{"compound": "AlLaZnIn2", "space_group": "I-4m2", "system": "on the lattice of MgLaZnIn2", "method": "r2SCAN meta-GGA", "ρ_0λ along c [10⁻¹⁶ Ω m²]": 21.99}
{"compound": "NiAgIn4", "space_group": "P4/mmm", "method": "r2SCAN meta-GGA", "ρ_0λ along c [10⁻¹⁶ Ω m²]": 12.80}
{"compound": "RuRhNiAl3", "space_group": "P4mm", "method": "r²SCAN+rVV10", "ρ_0λ along c [10⁻¹⁶ Ω m²]": 27.80}
{"compound": "ZrCuIn", "space_group": "P63/mmc", "method": "r2SCAN meta-GGA", "ρ_0λ along c [10⁻¹⁶ Ω m²]": 35.14}
{"compound": "LaAuInGe2", "space_group": "I-4m2", "system": "on the lattice of LaAuAgGe2", "method": "DFT (PBEsol)", "ρ_0λ along c [10⁻¹⁶ Ω m²]": 7.077}
{"compound": "Si2Al3", "space_group": "R-3m", "system": "on the lattice of Ga2Al3", "method": "DFT (PBEsol)", "ρ_0λ along c [10⁻¹⁶ Ω m²]": 5.412}
{"compound": "Ti2Ga", "space_group": "P-62m", "method": "DFT (PBEsol)", "ρ_0λ along c [10⁻¹⁶ Ω m²]": 19.61}
{"compound": "Cu2AuIn2", "space_group": "P3m1", "system": "on the lattice of Ni2AuIn2", "method": "r2SCAN meta-GGA", "ρ_0λ along c [10⁻¹⁶ Ω m²]": 15.12}
{"compound": "Ca2IrB", "space_group": "R3m", "method": "r2SCAN meta-GGA", "ρ_0λ along c [10⁻¹⁶ Ω m²]": 36.06}
{"compound": "SrZn2InSi", "space_group": "I4mm", "method": "r2SCAN meta-GGA", "ρ_0λ along c [10⁻¹⁶ Ω m²]": 53.15}
{"compound": "LaPt3Cu2", "space_group": "P6/mmm", "method": "r2SCAN meta-GGA", "ρ_0λ along c [10⁻¹⁶ Ω m²]": 11.29}
{"compound": "BaMgAg2In", "space_group": "I-4m2", "method": "r2SCAN meta-GGA", "ρ_0λ along c [10⁻¹⁶ Ω m²]": 26.45}
{"compound": "Pt3In2Cu", "space_group": "P-3m1", "system": "on the lattice of Pt3Ag2Cu", "method": "r2SCAN meta-GGA", "ρ_0λ along c [10⁻¹⁶ Ω m²]": 9.097}
{"compound": "CaCo2BP", "space_group": "I4mm", "method": "r2SCAN meta-GGA", "ρ_0λ along c [10⁻¹⁶ Ω m²]": 16.82}
{"compound": "TaSn2", "space_group": "I4/mcm", "method": "DFT (PBEsol)", "ρ_0λ along c [10⁻¹⁶ Ω m²]": 9.378}
{"compound": "AgLaSn", "space_group": "P4/nmm", "method": "r2SCAN meta-GGA", "ρ_0λ along c [10⁻¹⁶ Ω m²]": 71.59}
{"compound": "CoPtSi4", "space_group": "P4/mmm", "system": "at 12 GPa", "method": "r2SCAN meta-GGA", "ρ_0λ along c [10⁻¹⁶ Ω m²]": 15.27}
{"compound": "Mg3AgZn2", "space_group": "P4/mmm", "method": "r2SCAN meta-GGA", "ρ_0λ along c [10⁻¹⁶ Ω m²]": 11.96}
{"compound": "PtNiSi", "space_group": "P42/mmc", "method": "r2SCAN meta-GGA", "ρ_0λ along c [10⁻¹⁶ Ω m²]": 6.665}
{"compound": "HfMo2CN2", "space_group": "I4mm", "system": "on the lattice of HfNb2CN2", "method": "DFT (PBEsol)", "ρ_0λ along c [10⁻¹⁶ Ω m²]": 105.6}
{"compound": "Ta3In", "space_group": "P4/mmm", "method": "r2SCAN meta-GGA", "ρ_0λ along c [10⁻¹⁶ Ω m²]": 25.51}
{"compound": "Y3Ru2Pt", "space_group": "P4/mmm", "method": "DFT (PBEsol)", "ρ_0λ along c [10⁻¹⁶ Ω m²]": 13.12, "VRH Poisson's ratio": 0.321, "longitudinal sound speed in the polycrystalline material [km s⁻¹]": 4.542, "transverse wave speed c_T in a polycrystalline solid [km s⁻¹]": 2.334, "Debye temperature from elastic wave velocities [K]": 289.7}
{"compound": "LaZnAl2Si", "space_group": "I4mm", "method": "r2SCAN meta-GGA", "ρ_0λ along c [10⁻¹⁶ Ω m²]": 9.863}
{"compound": "ScPd2Mg2", "space_group": "P-3m1", "system": "on the lattice of ScPd2In2", "method": "DFT (PBEsol)", "ρ_0λ along c [10⁻¹⁶ Ω m²]": 10.56}
{"compound": "Y4ZrCu", "space_group": "P4/mmm", "system": "on the lattice of Sc4ZrCu", "method": "r2SCAN meta-GGA", "ρ_0λ along c [10⁻¹⁶ Ω m²]": 24.14}
{"compound": "Be", "space_group": "P63/mmc", "method": "WC", "ρ_0λ along c [10⁻¹⁶ Ω m²]": 23.62}
{"compound": "AgZnGaAl2", "space_group": "I4mm", "method": "DFT (PBEsol)", "ρ_0λ along c [10⁻¹⁶ Ω m²]": 33.13}
{"compound": "BaLaZn2Ge2", "space_group": "P-3m1", "method": "r2SCAN meta-GGA", "ρ_0λ along c [10⁻¹⁶ Ω m²]": 110.9}
{"compound": "CaY2Au3", "space_group": "P4/mmm", "method": "DFT (PBEsol)", "ρ_0λ along c [10⁻¹⁶ Ω m²]": 15.68}
{"compound": "ScNb3Zr2", "space_group": "P-62m", "method": "r2SCAN meta-GGA", "ρ_0λ along c [10⁻¹⁶ Ω m²]": 10.24}
{"compound": "TiZn2", "space_group": "P-3m1", "system": "on the lattice of ScZn2", "method": "r2SCAN meta-GGA", "ρ_0λ along c [10⁻¹⁶ Ω m²]": 21.01}
{"compound": "CaCu2GaSi", "space_group": "I4mm", "method": "r2SCAN meta-GGA", "ρ_0λ along c [10⁻¹⁶ Ω m²]": 9.526}